DFT results

Compound; Symmetry; Functional; Result
Y2Ir3CuSi4; No. 115; r²SCAN; "CIELAB lightness L* 78; a* coordinate in CIELAB color space 1; b* value 14; CIELAB chroma C* 14"
Ti4FeAl2O; No. 164; r²SCAN; formation enthalpy -0.8 eV per atom
C6H9N15O4; No. 2; r2SCAN+rVV10; energy separation between the two highest valence bands 0.27 eV
La4Br5Cl; No. 12; r2SCAN+rVV10; "ε1 at 633 nm -0.98; optical dielectric constant (imaginary part, 633 nm) 6.3"
Y2Ag3ZnAl4; No. 115; r²SCAN; "stiffness matrix element C11 140 GPa; stiffness matrix element C12 52.7 GPa; stiffness matrix element C13 74.4 GPa; stiffness matrix element C33 126 GPa; stiffness matrix element C44 41.9 GPa; stiffness matrix element C66 39.0 GPa"
Ba3Pd2Bi4; No. 12; r2SCAN+rVV10; "average QTAIM atomic volume of Ba 29.2 Å³; average QTAIM atomic volume of Pd 28.2 Å³; average QTAIM atomic volume of Bi 39.2 Å³"
Sr4Cu2Zn3; No. 12; r²SCAN; "ε1 at 633 nm -8.4; optical dielectric constant (imaginary part, 633 nm) 9.0"
Tc2O3Cl4; No. 12; HSE; calculated electronic band gap 0.0 eV